SnMn3C (No. 221), (100)-oriented surface, slab: large by RPBE (remark: relaxed again into space group R-3m, with a volume 8% smaller than its try's) => adsorption energy of atomic hydrogen at the GGA-RPBE level -0.14 eV, adsorption energy of atomic chlorine at the GGA-RPBE level -1.11 eV, RPBE adsorption energy difference E_ads(H) − E_ads(Cl) 0.97 eV
RuPdBe2 (Pmma), (001) surface by RPBE => adsorption energy of atomic hydrogen at the GGA-RPBE level -0.19 eV, E_ads of CO (RPBE) -0.92 eV, ΔE_H* − ΔE_CO* from RPBE 0.73 eV
Ru8H (No. 2), (001)-oriented surface by RPBE => adsorption energy of atomic hydrogen at the GGA-RPBE level -0.22 eV
LiNi15Si6Te6 (P-31m), (0001) surface, slab: large by RPBE => adsorption energy of atomic hydrogen at the GGA-RPBE level 0.75 eV